NiBaTe2O8 (space group R-3)
functional: r2SCAN
remark: doubtful: two programs disagree under PBEsol
lattice parameter c: 22.66 angstrom
mean Te-site bond distance (CN = 4): 1.834 angstrom